Calculated properties

Formula  Theory  Energy relative to the P3221 structure [meV/atom]
stishovite (SiO₂)  DFT-PBEsol  59.09